First-principles data

According to DFT-r2SCAN, rock-salt zinc monoxide (-0.5% [111] uniaxial strain) has an electron effective mass of 0.22 m_e. Experiment gives unstrained ZnO (hexagonal (C6v), P63mc) an electron mass of 0.28 m_e (single crystal).

According to r2SCAN+D3(BJ), In6MoO12 [R-3] (remark: doubtful) has an electron effective mass of 2.50 m_e.